1. Mg₇NiO₈ [P4/mmm, tetragonal], (001) facet, Mg₂O₂-terminated, with Mg₂O₂ and Mg₂O₂ beneath, from the bulk band edges: r2SCAN+U electron affinity 1.0 eV
2. Mg₂Cd₂TeSe₃ [C2, monoclinic], vacant cadmium site (Va_Cd), defect formation energy minimized over growth conditions: r2SCAN+rVV10 with HSE06 band edges formation energy with Fermi level at valence band top (charge +4) 2.07 eV, formation energy with Fermi level at valence band top (charge +3) 1.44 eV, formation energy with Fermi level at valence band top (charge +2) 1.18 eV, formation energy with Fermi level at valence band top (charge 0) 2.57 eV, formation energy with Fermi level at valence band top (charge -1) 3.00 eV, formation energy with Fermi level at valence band top (charge -2) 4.59 eV
3. Ti₃Al₄C₆ [R3̄m, rhombohedral], (0001) facet, Al-terminated, with C beneath: r2SCAN work function 3.8 eV
4. wurtzite AlN [P63mc], Mo on Al's site, in the growth that favours it most: r2SCAN with HSE06 band edges formation energy with Fermi level at valence band top (charge -3) 19.84 eV